Relaxed structures from a DFT study of gaseous CrCp(CO)(NO); name: carbonyl(cyclopentadienyl)(nitrosyl)chromium

They can include metastable forms and fragments. An ion may have rearranged or come apart. Learned potentials proposed many of the starting structures.

The neutral form of CrCp(CO)(NO) (6 C, 1 Cr, 5 H, 1 N and 2 O atoms, triplet), relaxed in ωB97X-D3(BJ):
15
pbc="F F F"
Cr -0.502 0.28 0.561
C 0.498 0.696 -1.394
C 1.524 0.457 -0.436
C 1.371 -0.87 0.039
C 0.271 -1.466 -0.653
C -0.258 -0.503 -1.548
H 0.331 1.629 -1.933
H 2.269 1.179 -0.103
H 1.99 -1.36 0.791
H -0.092 -2.484 -0.514
H -1.11 -0.64 -2.213
C -1.105 -0.438 2.307
O -1.495 -0.787 3.315
N -1.507 1.678 0.809
O -2.186 2.629 0.971

The cation of CrCp(CO)(NO) (6 C, 1 Cr, 5 H, 1 N and 2 O atoms, charge +1, doublet), relaxed in ωB97X-D3(BJ):
15
pbc="F F F"
Cr -0.355 0.254 0.736
C 1.637 0.515 -0.132
C 1.464 -0.867 0.193
C 0.376 -1.363 -0.562
C -0.147 -0.28 -1.34
C 0.66 0.869 -1.097
H 2.387 1.186 0.293
H 2.061 -1.437 0.909
H -0.006 -2.385 -0.545
H -0.999 -0.329 -2.019
H 0.523 1.855 -1.542
C -1.884 -0.952 1.441
O -2.733 -1.601 1.781
N -1.223 1.757 0.924
O -1.762 2.776 0.962

The anion of CrCp(CO)(NO) (6 C, 1 Cr, 5 H, 1 N and 2 O atoms, charge -1, doublet), relaxed in ωB97X-D3(BJ):
15
pbc="F F F"
Cr -0.537 0.323 0.572
C 1.359 -0.77 0.049
C 0.266 -1.409 -0.621
C -0.292 -0.473 -1.536
C 0.442 0.741 -1.43
C 1.466 0.555 -0.459
H 1.995 -1.221 0.811
H -0.074 -2.432 -0.459
H -1.156 -0.643 -2.179
H 0.238 1.662 -1.976
H 2.182 1.31 -0.133
C -0.946 -0.63 2.099
O -1.188 -1.262 3.061
N -1.528 1.652 0.965
O -2.228 2.598 1.237

The neutral form of Cr(CO)(NO) (1 C, 1 Cr, 1 N and 2 O atoms, quartet), relaxed in ωB97X-D3(BJ):
5
pbc="F F F"
Cr 0.059 -0.01 -0.034
C -1.691 0.3 0.967
O -2.66 0.472 1.521
N 1.631 -0.29 -0.933
O 2.66 -0.472 -1.521

The cation of Cr(CO)(NO) (1 C, 1 Cr, 1 N and 2 O atoms, charge +1, quintet), relaxed in ωB97X-D3(BJ):
5
pbc="F F F"
Cr 0.075 -0.015 -0.045
C -1.819 0.313 1.04
O -2.776 0.478 1.588
N 1.773 -0.306 -1.014
O 2.747 -0.471 -1.568

The anion of Cr(CO)(NO) (1 C, 1 Cr, 1 N and 2 O atoms, charge -1, triplet), relaxed in ωB97X-D3(BJ):
5
pbc="F F F"
Cr 0.043 -0.007 -0.029
C -1.64 0.268 1.014
O -2.638 0.432 1.632
N 1.602 -0.262 -0.992
O 2.633 -0.431 -1.626

The neutral form of CrCp(NO) (5 C, 1 Cr, 5 H, 1 N and 1 O atoms, quintet), relaxed in ωB97X-D3(BJ):
13
pbc="F F F"
Cr -0.037 -0.958 0.603
C -0.174 1.34 0.571
C 1.095 0.953 0.063
C 0.887 0.214 -1.14
C -0.51 0.129 -1.366
C -1.168 0.808 -0.298
H -0.355 1.922 1.474
H 2.062 1.192 0.506
H 1.667 -0.211 -1.772
H -0.998 -0.373 -2.202
H -2.246 0.92 -0.18
N -0.092 -2.47 1.555
O -0.13 -3.466 2.186

The cation of CrCp(NO) (5 C, 1 Cr, 5 H, 1 N and 1 O atoms, charge +1, sextet), relaxed in ωB97X-D3(BJ):
13
pbc="F F F"
Cr -0.408 0.381 -0.873
C -0.116 0.648 1.295
C -0.791 -0.586 1.07
C 0.067 -1.424 0.301
C 1.272 -0.708 0.051
C 1.159 0.573 0.664
H -0.514 1.507 1.838
H -1.797 -0.838 1.411
H -0.167 -2.43 -0.05
H 2.124 -1.069 -0.528
H 1.91 1.365 0.639
N -1.141 1.073 -2.429
O -1.598 1.507 -3.389

The anion of CrCp(NO) (5 C, 1 Cr, 5 H, 1 N and 1 O atoms, charge -1, quartet), relaxed in ωB97X-D3(BJ):
13
pbc="F F F"
Cr 1.142 -0.483 0.196
C -0.564 0.359 -1.321
C -0.278 1.4 -0.395
C -0.681 0.963 0.897
C -1.217 -0.348 0.77
C -1.144 -0.722 -0.601
H -0.368 0.383 -2.395
H 0.176 2.365 -0.634
H -0.594 1.534 1.824
H -1.614 -0.961 1.582
H -1.473 -1.673 -1.026
N 2.748 -1.169 0.461
O 3.868 -1.648 0.644

The neutral form of CrCp(CO) (6 C, 1 Cr, 5 H and 1 O atoms, sextet), relaxed in ωB97X-D3(BJ):
13
pbc="F F F"
Cr -0.995 -0.338 -0.403
C 1.109 -0.896 0.369
C 1.268 -0.033 -0.751
C 0.702 1.229 -0.418
C 0.194 1.146 0.908
C 0.445 -0.167 1.395
H 1.447 -1.931 0.434
H 1.75 -0.291 -1.695
H 0.674 2.109 -1.062
H -0.293 1.952 1.46
H 0.184 -0.545 2.384
C -2.738 -0.941 -1.106
O -3.748 -1.293 -1.514

The cation of CrCp(CO) (6 C, 1 Cr, 5 H and 1 O atoms, charge +1, quintet), relaxed in ωB97X-D3(BJ):
13
pbc="F F F"
Cr -1.093 0.315 -0.421
C 0.636 -0.903 0.179
C 1.108 -0.006 -0.834
C 0.921 1.304 -0.35
C 0.402 1.224 0.994
C 0.261 -0.135 1.333
H 0.641 -1.993 0.116
H 1.502 -0.29 -1.811
H 1.157 2.227 -0.883
H 0.181 2.077 1.639
H -0.095 -0.536 2.283
C -2.469 -1.22 -0.982
O -3.151 -2.064 -1.262
